Simulation summary

When Ba<sub>2</sub>LaN<sub>2</sub> (space group No. 194) is calculated with r²SCAN+rVV10 (remark: the magnetic order is undecided), the highest magnetic moment on any atom is 0.01 μB, the μ<sub>0M</sub> is 0.02 T, the magnitude of the spin polarization at the Fermi level is 11 % and the energy of the lowest non-ferromagnetic order relative to the ferromagnetic state is 3 meV per magnetic atom.
When LiNd (space group No. 221) is calculated with r²SCAN, the enthalpy of formation is 0.14 eV/atom.